compound; system; method; remark; result
extra H atom at an interstitial site near the amorphous La₂O₃/amorphous SiO₂ interface; 2.8 Å into the amorphous La2O3 from interface 1, bonded to 1 La + 1 O at charge +1, bonded to 4 La at charge -1; r²SCAN; "one site in one model; not converged with the cell's size; its depth differs with its charge; the same calculation in HSE06 missed its lab check"; trap energy E_T − E_V for the +1/-1 transition, with respect to the a-La₂O₃ valence band 2.42 eV
an O vacancy near the interface of amorphous La2O3 on amorphous HfO2; 4.3 Å into the amorphous HfO2 from interface 1, at a site bonded to 3 Hf; TASK; "one site in one model; the same calculation in HSE06 missed its lab check"; trap energy E_T − E_V for the +1/0 transition, with respect to the a-La₂O₃ valence band 2.70 eV